Calculated properties

At the MACE-MPA-0 (machine-learned potential) level, Fe₃Ga₃N₄Cl₄ (Imm2, #44) shows a formation energy of -0.26 eV atom⁻¹. At the PET-OMat-S (machine-learned potential) level, Ni2AuSn (P4/mmm) shows a formation energy of -0.11 eV atom⁻¹.